Simulation summary

PET-MAD-S 1.6 (machine-learned potential) predicts that trigonal sodium hafnium nitride NaHf2N3 (P-3m1, trigonal) (+0.5% biaxial strain parallel to (0001)) has a lowest ω_opt(Γ) (< 0 if imaginary) of 68.24 cm⁻¹.
DFT-LDA predicts that tetragonal GaAl4As4Sb (I-4m2, tetragonal) has an average volume per atom of 23 Å3/atom.
DFT-LDA gives orthorhombic Hf-Rh-Pd-Cu compound HfRhPdCu (Pmmm, orthorhombic) an average volume per atom of 14 Å3/atom.
DFT (PBEsol) predicts that cubic titanium osmium telluride TiOsTe (F-43m, cubic) has a calculated direct gap E_g,dir of 0.503 eV.
rVV10 predicts that orthorhombic Cl3F (Cmc2_1, orthorhombic) (pressurized to 6 GPa) (remark: without LO-TO splitting) has a top zone-centre optical mode of 437 cm⁻¹.
DFT (PBEsol) predicts that cubic Nb-V-Mn compound Nb2VMn (Fm-3m, cubic) has an average volume per atom of 14 Å3/atom.
r2SCAN meta-GGA predicts that LiIn2SbS2 (I-4m2) has an average lattice thermal conductivity at 300 K of 9.036 W/(m K), a lattice thermal conductivity perpendicular to the c axis at 300 K of 11.44 W/(m K), a c-axis component of the lattice thermal conductivity tensor at 300 K of 4.226 W/(m K) and a directionally averaged lattice thermal conductivity at 300 K without isotope scattering of 9.075 W/(m K).
r2SCAN+SOC gives ZrNbGe2Sb2 (P4mm) an enthalpy of formation of -0.5 eV atom⁻¹.
r2SCAN meta-GGA predicts that RaP2O6 (P-31m) has an electron effective mass of 0.51 m0.
rev-vdW-DF2 gives monoclinic Tl4AgBr3I2 (C2/m, monoclinic) an enthalpy of formation of -0.9 eV atom⁻¹.
HISS predicts that MnInAl2 (I4/mmm) has an electronic density of states near the Fermi level (within about 0.2 eV) of 0.359 states/eV per atom, an electron spin polarization in an energy window around E_F of -17.29 % and a highest spin moment of any atom of 4.416 μB.
r2SCAN meta-GGA gives Ga3BP3Bi (Amm2) a theoretical density of 5.330 g/cm^3, a mean nearest-neighbor separation of 2.216 Å, an a-axis lattice constant of 3.861 Å, a lattice parameter b of 7.666 Å, a unit-cell edge length c of 10.99 Å and an average nearest-neighbor distance at the 4-coordinate Bi site of 2.520 Å.